First-principles data

With HSE06 on r2SCAN geometries, we obtain for an O atom (bonded to 1 In and 3 Zn; 3.67 Å from the defect) at interstitial H (charge -1; as a hydroxyl; nearest metals Ga at 2.3 Å, Zn at 2.4 Å, Zn at 2.7 Å, Ga at 2.8 Å and In at 2.9 Å) in amorphous InGaZnO4 with a low mass density of 5.53 g cm⁻³ (remark: such values missed their lab check; a learned potential made the glass; metals trap two of the electrons, and in HSE06 such forms are almost never as stable as charge +1) a ¹⁷O NMR quadrupolar coupling parameter C_Q of -1.42 MHz. Calculations on an O atom (bonded to 4 Ga at 1.89 to 2.29 Å) in amorphous ternary oxide containing indium and gallium in a mole ratio of 1 to 2 (pristine structure from quench run 1) with LAK on r2SCAN geometries (remark: such values missed their lab check; a learned potential made the glass) yield a ¹⁷O NMR quadrupolar coupling parameter C_Q of 2.77 MHz.